Re(0001) with 8.6 F per nm² on its terrace, etch step *ReF5 + *F → ReF6(g) (the Re is an adatom, and takes F from the terrace), 1.05 nm² cell / r2SCAN+rVV10 / r(Re-F) at the TS, bond formed 2.32 Å / Re–F separation at the saddle point (shortest of 3 bonds broken in the reaction) 2.09 Å / length of the longest of 3 scissile Re-F bonds in the transition-state geometry 3.95 Å / lower bound on ν‡, the imaginary frequency at the saddle point 115 cm-1